formula & functional & energy relative to the Pmma structure [meV/atom] \\
\hline
L10 VPt & MEAM (force field) & -5.06 \\